At the r2SCAN meta-GGA level, a B_Se center in MgZn₃Se₄ [P4̄3m, No. 215] (an ordered alloy) (remark: the spin is unsure; this charge state isn't settled) shows a local magnetic moment on the B atom in charge state -2, within its PAW sphere of 0.27 Bohr magnetons. According to r2SCAN meta-GGA, a B_O center in rhombohedral LaAlO₃ (remark: the spin is unsure) has a local magnetic moment on the B atom in charge state +2, within its PAW sphere of 0.30 Bohr magnetons, a local magnetic moment on the B atom in charge state -1, within its PAW sphere of 0.58 Bohr magnetons and a local magnetic moment on the B atom in charge state -2, within its PAW sphere of 0.28 Bohr magnetons.